[DFT (r2SCAN)] RhPd4Au [C2/m]: modulus of the Rh atomic spin moment with SO coupling = 1.23 μB, modulus of the Pd atomic spin moment with SO coupling = 0.37 μB, net spin moment μ_S from a spin-orbit calculation = 2.69 μB per formula unit
[r²SCAN+rVV10] TlCdPuTe3 [Cmcm]: modulus of the Pu atomic spin moment with SO coupling = 4.82 μB, net spin moment μ_S from a spin-orbit calculation = 4.87 μB per formula unit
[DFT (r2SCAN)] Cs2F5Yb [C2/m]: modulus of the Yb atomic spin moment with SO coupling = 0.88 μB, net spin moment μ_S from a spin-orbit calculation = 0.92 μB per formula unit
[DFT (r2SCAN)] AuCr2HS4 [P-6m2]: modulus of the Cr atomic spin moment with SO coupling = 2.75 μB
[r²SCAN+U+rVV10] AgCoI4 [I-4]: modulus of the Co atomic spin moment with SO coupling = 2.52 μB, net spin moment μ_S from a spin-orbit calculation = 2.41 μB per formula unit
[r²SCAN+rVV10] Ba2HgNpS6 [P21/c]: modulus of the Np atomic spin moment with SO coupling = 1.51 μB
[DFT (r2SCAN)] pyrochlore In2Ir2O7: modulus of the Ir atomic spin moment with SO coupling = 0.40 μB, net spin moment μ_S from a spin-orbit calculation = 1.68 μB per formula unit
[DFT (r2SCAN)] Ta6VW [I4/mmm]: modulus of the V atomic spin moment with SO coupling = 1.51 μB
[DFT (r2SCAN)] HfTiZn4 [F-43m]: modulus of the Hf atomic spin moment with SO coupling = 0.44 μB, modulus of the Ti atomic spin moment with SO coupling = 1.41 μB, net spin moment μ_S from a spin-orbit calculation = 2.60 μB per formula unit
[DFT (r2SCAN)] Mn2PdTe4 [C2/m]: modulus of the Mn atomic spin moment with SO coupling = 3.97 μB
[DFT (r2SCAN)] La4Cd2TlIn [R-3m]: modulus of the La atomic spin moment with SO coupling = 0.22 μB, net spin moment μ_S from a spin-orbit calculation = 1.98 μB per formula unit
[DFT (r2SCAN)] Co2Pt3V [Cmmm]: modulus of the V atomic spin moment with SO coupling = 1.43 μB, modulus of the Pt atomic spin moment with SO coupling = 0.20 μB, net spin moment μ_S from a spin-orbit calculation = 2.91 μB per formula unit